{"compound": "m-hafnium oxide", "system": "Mg substitutional on Hf adjacent to an Y substitutional on Hf, net charge -1 e", "method": "r2SCAN", "remark": "such values missed their lab check", "initial-state ΔBE(O 1s) vs. defect-free crystal (single atom at r = 3.0 Å from defect center) [eV]": -0.57, "initial-state O 1s ΔBE referenced to the defect-free host (1 atom, distance to defect center 3.1 Å, algebraic minimum over 2 nonequivalent sites at that distance) [eV]": -0.60, "initial-state O 1s core-level shift (CLS, binding-energy scale) from pristine bulk for one atom in the shell 3.1 Å from the defect center, higher in value of the shell's 2 site classes [eV]": -0.39, "initial-state ΔBE(O 1s) vs. defect-free crystal (single atom at r = 3.2 Å from defect center) [eV]": -0.29, "initial-state ΔBE(O 1s) vs. defect-free crystal (single atom at r = 3.8 Å from defect center) [eV]": -0.42, "initial-state ΔBE(O 1s) vs. defect-free crystal (single atom at r = 3.9 Å from defect center) [eV]": -0.30}
{"compound": "beta-Ga2O3", "space_group": "C2/m", "system": "Pt on Ga's site, charge -1, on the Ga site with 6 O at 1.94 to 2.07 Å", "method": "r2SCAN", "remark": "such values missed their lab check", "initial-state ΔBE(O 1s) vs. defect-free crystal (single atom at r = 4.8 Å from defect center) [eV]": -0.57, "initial-state ΔBE(O 1s) vs. defect-free crystal (single atom at r = 5.0 Å from defect center) [eV]": -0.56}
{"compound": "monoclinic ZrO2", "space_group": "P21/c", "system": "Nb on Zr's site next to a vacancy of O, charge +1, on the O site with 3 Zr at 2.05 to 2.16 Å", "method": "r2SCAN", "remark": "such values missed their lab check", "initial-state ΔBE(O 1s) vs. defect-free crystal (single atom at r = 3.3 Å from defect center) [eV]": 0.17, "oxygen 1s initial-state chemical shift in binding energy, referenced to the perfect lattice and averaged over the 2 atoms in the lower-valued of 2 distinct sets lying 3.6 Å from the centre of the defect [eV]": 0.18, "initial-state O 1s core-level shift (CLS, binding-energy scale) from pristine bulk for one atom in the shell 3.6 Å from the defect center, higher in value of the shell's 2 site classes [eV]": 0.28, "initial-state ΔBE(O 1s) vs. defect-free crystal (single atom at r = 3.9 Å from defect center) [eV]": 0.14, "initial-state ΔBE(O 1s) vs. defect-free crystal (single atom at r = 4.1 Å from defect center) [eV]": 0.29}
{"compound": "ordered Hf0.5Zr0.5O2", "space_group": "Pc, monoclinic", "system": "La substitutional on Zr adjacent to a N substitutional on O, polar orthorhombic, layer-by-layer Hf/Zr ordering on (001), defect charge +2, O site (nearest neighbors: 2 Hf at 2.04–2.13 Å, 1 Zr at 2.17 Å)", "method": "r2SCAN", "remark": "such values missed their lab check", "initial-state ΔBE(O 1s) vs. defect-free crystal (single atom at r = 2.9 Å from defect center) [eV]": 0.43, "initial-state ΔBE(O 1s) vs. defect-free crystal (single atom at r = 3.0 Å from defect center) [eV]": -0.16, "initial-state O 1s ΔBE referenced to the defect-free host (1 atom, distance to defect center 3.3 Å, algebraic minimum over 2 nonequivalent sites at that distance) [eV]": 0.29, "initial-state O 1s core-level shift (CLS, binding-energy scale) from pristine bulk for one atom in the shell 3.3 Å from the defect center, higher in value of the shell's 2 site classes [eV]": 0.49, "initial-state ΔBE(O 1s) vs. defect-free crystal (single atom at r = 3.7 Å from defect center) [eV]": -0.10, "initial-state O 1s ΔBE referenced to the defect-free host (1 atom, distance to defect center 3.8 Å, algebraic minimum over 2 nonequivalent sites at that distance) [eV]": 0.28}